isolated Mo adatom on a pseudomorphic Pt monolayer on W(110) / DFT (PBEsol) (remark: not checked against measurements; functionals disagree on its spin; the added element's arrangement is assumed) / lowest-barrier direction's hop activation energy: 1.038 eV / adatom–surface atom exchange barrier, E_ex: 0.601 eV
a single Cu adatom on two layers of pseudomorphic W on Mo(110) / DFT (PBEsol) (remark: not checked against measurements; the added element's arrangement is assumed) / lowest-barrier direction's hop activation energy: 0.318 eV
a single Mo adatom on Cu(111) with W in a quarter of its top layer / DFT (PBEsol) (remark: not checked against measurements; the adatom is metastable, as it's lower once it enters or rearranges the surface; it may sink or react before it hops; functionals disagree on its spin; the added element's arrangement is assumed) / lowest-barrier direction's hop activation energy: 0.532 eV / adatom–surface atom exchange barrier, E_ex: 0.678 eV
a single Mo adatom on Ru(0001) with a quarter monolayer of N / RPBE (remark: not checked against measurements; the added element's arrangement is assumed) / lowest-barrier direction's hop activation energy: 0.713 eV